{"formula": "SiCl₄ adsorbed on the mixed cobalt/silicon-terminated (100) face of CoSi already covered with 6.8 chlorine atoms per square nanometer", "case": "simulation cell of 1.17 nm² in the surface plane", "xc": "rev-vdW-DF2", "remark": "this method missed its lab check on clean surfaces", "energy of adsorption (negative = exothermic) [eV]": -0.36}
{"formula": "amorphous 2:1:3 indium-gallium-zinc oxide", "case": "Ga atom (with a share of the trapped electrons; neighbours O at 1.86, 1.88 and 1.94 Å; nearest metal Zn at 2.53 Å; 1.56 Å from the defect) at an O vacancy (charge 0; the missing O was bonded to 1 Ga and 3 Zn; nearest metals Ga at 1.6 Å, Zn at 1.7 Å, Zn at 1.9 Å, Zn at 2.4 Å and Zn at 3.4 Å)", "xc": "r²SCAN ΔSCF", "remark": "not checked against measurements; a learned potential made the glass", "Ga 2p core-level binding energy shift relative to the Ga average in the defect-free film [eV]": -0.55}